Calculated properties

- Zn$_{5}$SeS$_{4}$ in P3m1: r²SCAN average phonon frequency of the Zn atoms 150 cm⁻¹, average phonon frequency of the Se atoms 169 cm⁻¹, average phonon frequency of the S atoms 269 cm⁻¹
- SrHfF6 in P21/c: r²SCAN average phonon frequency of the Sr atoms 138 cm⁻¹, average phonon frequency of the Hf atoms 168 cm⁻¹, average phonon frequency of the F atoms 288 cm⁻¹
- VAsO$_{4}$ in P2$_{1}$/c: r²SCAN average phonon frequency of the V atoms 277 cm⁻¹, average phonon frequency of the As atoms 325 cm⁻¹, average phonon frequency of the O atoms 468 cm⁻¹
- Li$_{2}$CaBr$_{4}$ in C2/m: r2SCAN+rVV10 average phonon frequency of the Li atoms 290 cm⁻¹, average phonon frequency of the Ca atoms 175 cm⁻¹, average phonon frequency of the Br atoms 89 cm⁻¹